Simulation summary

Calculations on a Ti atom occupying a Zr lattice site (TiZr) in zirconium disilicide [Cmcm, #63] with PBEsol on r2SCAN geometries (remark: not checked against measurements) yield a solution energy (against bulk Ti and bulk Zr) of 0.53 eV.

Calculations on a Hf atom occupying a Zr lattice site (HfZr) in zirconium monocarbide [Fm-3m, #225] (chemical-potential range limited by precipitation of the pure elements or by vacancies forming spontaneously, without other compounds as competing phases) with RPBE on r2SCAN geometries (remark: not checked against measurements) yield a solution energy (Zr-rich, Hf from bulk Hf) of -1.06 eV and a solution energy (C-rich, Hf from bulk Hf) of -1.93 eV.

With PBEsol on rescaled r2SCAN geometries, we obtain for B at an interstitial site (B_{i}) in Ta2AlC [P63/mmc, #194] (most stable site, B takes a site of C and pushes that atom out, B next to 6 Ta, host C displaced off the lattice sites, B taken from α-rhombohedral B) (remark: not checked against measurements; the lowest interstitial has a host atom off its site, which may take a high barrier to reach; in the undisturbed crystal it would dissolve less, bind to vacancies more strongly and perhaps move faster) a solution energy (without zero-point energy) of 1.17 eV.

Calculations on a Bi atom occupying a N lattice site (BiN) in tantalum mononitride [P-62m, #189] (chemical-potential range limited by precipitation of the pure elements or by vacancies forming spontaneously, without other compounds as competing phases) with r2SCAN meta-GGA (remark: not checked against measurements; may not be converged with the cell's size) yield a solution energy (Ta-rich, Bi from bulk Bi) of 10.66 eV and a solution energy (N-rich, Bi from bulk Bi) of 13.36 eV.